Computed values

compound  space group  case  theory  remark  surface energy σ [J/m²]  measured
Hf3NbCN2(010) surface  Imm2  6.8 Å film  DFT (PBEsol)  -  1.69  -
CoAg2Al2(11-20) surface  R3m  7.0 Å film  EAM (force field)  -  1.21  -
K2N2Cl(010) surface  C2/m  6.3 Å film  hybrid DFT (HSE06)  doubtful: it includes the strain energy of another functional's geometry  0.21  -
Pd2Au2AgCu2(001) surface  C2/m  17.7 Å film  hybrid DFT (HSE06)  doubtful: it includes the strain energy of another functional's geometry  1.25  -
V4AuSiC2(11-20) surface  P-6m2  5.8 Å film  vdW-DF-C09  doubtful: it includes the strain energy of another functional's geometry  3.23  -
Sr2Ir2Si  C2/c  (100) surface, 9.6 Å film  PET-OMat-S (machine-learned potential)  -  0.77  -
aluminum(10-10) surface  R-3m  10.7 Å film  PET-OMat-S (machine-learned potential)  -  0.84  Al (Fm-3m): mean surface energy 0.98 J/m² (solid-vapor surface)
CaZnSn(10-10) surface  P6_3mc  4.0 Å film  PET-OMAD-S (machine-learned potential)  -  0.96  -
Ta5Mo2  C2/m  (001) surface, 21.5 Å film  PET-OMat-S (machine-learned potential)  -  2.83  -
Rb5ClI4(100) surface  Immm  10.0 Å film  rMS-RPBEl  doubtful: it includes the strain energy of another functional's geometry  0.11  -
InAlBP3(11-20) surface  P3m1  9.3 Å film  hybrid DFT (HSE06)  -  0.37  -
BaPdNiZn(11-20) surface  R3m  8.6 Å film  r2SCAN+rVV10  -  1.09  -
distrontium silicide(110) surface  Pnma  8.6 Å film  PET-OMAD-S (machine-learned potential)  -  0.55  -
Y2PdAs2(11-20) surface  P6_3mc  4.2 Å film  DFT (PBEsol)  -  1.24  -
Mg2Pd4Sn3(110) surface  C2/m  7.8 Å film  HSE12  doubtful: it includes the strain energy of another functional's geometry  1.00  -
Hf2Ni  I4/mcm  (100) surface, 9.5 Å film  DFT (r2SCAN)  -  2.27  -
Pb2CdSnSe4  R3m  (11-20) surface, 6.3 Å film  DFT (PBEsol)  -  0.47  -
Fe  Fm-3m  (001) surface, 10.2 Å film  vdW-DF-C09  doubtful: it includes the strain energy of another functional's geometry  3.61  Fe (α (bcc), Im-3m): mean surface energy 2.2 J/m²
AuAg8  I4/mmm  (100) surface, 17.2 Å film  DFT (PBEsol)  -  1.22  -
WPtCu(100) surface  P4/nmm  6.9 Å film  vdW-DF  doubtful: it includes the strain energy of another functional's geometry  2.35  -
silver(II,III) oxide(010) surface  P2_1/c  13.8 Å film  DFT (PBEsol)  -  1.05  -
Ga5P3As2(100) surface  Imm2  7.8 Å film  MACE-MPA-0+D3(BJ) (machine-learned potential)  -  0.91  -
Ba3Zn2P4(010) surface  C2/m  4.3 Å film  DFT (r2SCAN)  -  0.69  -
Ba2Se3(001) surface  P-1  13.0 Å film  GAM  -  0.16  -